r²SCAN gives a thin (100)-oriented layer of AlInSrTe4 (film thickness ~12 Å, plane indexed on the ordered lattice, Se replacing the outermost Te atoms) an IP of 5.86 eV.
rVV10 predicts that a 2D sheet of Pt2S3Se in Cm (1L) (remark: doubtful) has an IP of 6.46 eV.
LDA predicts that a 2D sheet of As3BiS6 in P21/m (2-layer) has an IP of 5.15 eV.
HSE06 predicts that the Ge3Sn(001) surface in Cmcm (hydrogen-terminated film, 8.3 Å thick) has an IP of 4.74 eV.
r²SCAN predicts that the Ge4SiSn(010) surface in Cm (hydrogen-terminated film, 4.1 Å thick) has an IP of 5.05 eV.
MS1 gives the BaI4(100) surface in P-1 (23.0 Å thin film) an IP of 6.13 eV.
GGA-PBEsol gives a thin (11-20)-oriented layer of InS2Sc (with a thickness of about 7 Å, orientation given in the ordered crystal's own axes) an IP of 5.00 eV.
HSE06 predicts that the (010) surface of Cd4ZnS3Se2 in Cm (8.2 Å film) has an IP of 6.47 eV.
HISS gives the Bi3Se3Te(010) surface in P21/m (8.1 Å thin film) (remark: doubtful: this k-mesh is coarse for a metal) an IP of 5.25 eV.
HSE06 predicts that the CNaNpO5(100) surface in Pmn21 (9.7 Å thin film) has an IP of 3.01 eV.
r²SCAN predicts that the I3Rb(010) surface in Pnma (13.1 Å thin film) has an IP of 6.10 eV.
HISS predicts that the AgF4Sc(010) surface in P21/c (5.2 Å thin film) has an IP of 8.58 eV.
HISS gives a neutral Se vacancy (site 2 of 3) in a sheet of HfSnSSe3 (24-atom cell) (remark: doubtful) an IP of 6.52 eV.
r2SCAN+D3(BJ)-ATM gives the OSn(010) surface in P212121 (10.9 Å thin film) an IP of 5.16 eV. Experiment gives OSn (P4/nmm) an ionisation energy of 4.65 eV (film, p-type, measured in air, photoelectron spectroscopy in air).
HSEsol gives the SbScTe(001) surface in Pnma (14.5 Å thin film) (remark: doubtful: this k-mesh is coarse for a metal) an IP of 4.88 eV.
LDA gives the Bi3PS3(010) surface in P21/m (8.1 Å thin film) an IP of 4.99 eV.
HSE06 gives the (010) surface of BaAg2VS4 in I222 (3.5 Å film) an IP of 5.97 eV.
MGGAC gives the ORb2(11-20) surface in R-3m (8.3 Å thin film) an IP of 1.78 eV.
HISS gives the (11-20) surface of Hg4ZnSe2Te3 in R3m (8.9 Å film) an IP of 5.79 eV.
HSE06 gives the CaO6Ta2(010) surface in C2/m (7.6 Å thin film) an IP of 7.53 eV.
r2SCAN+rVV10 predicts that a 2D sheet of SSe3Sn2 in R-3m (2-layer) has an IP of 6.46 eV.
r2SCAN+rVV10 predicts that the (010) surface of FeSeS in P21/c (13.8 Å film) has an IP of 5.17 eV.
HSE06 predicts that the (010) surface of CuCdAlTe3 in Cm (4.3 Å film) has an IP of 5.59 eV.
HSE12s predicts that the PbPo(001) surface in Fm-3m (16.4 Å thin film) has an IP of 4.72 eV.